θ-Al2O3 (No. 12), vacancy on the aluminum sublattice (V_Al), on Al bonded to 4 O at 1.77 Å on average, magnetization 1 μB per cell at charge -2 and 0 μB per cell at charge -3
functional: HSE06
remark: an unsure charge correction; such energies were too low in their lab check
vertical PL energy, conduction band electron captured by the defect at q = -2: 2.67 eV
vertical photoionisation energy for electron release from charge state -3: 5.55 eV
vertical PL energy, valence band hole captured by the defect at q = -3: 1.02 eV
vertical photoionisation energy for hole release from charge state -2: 3.91 eV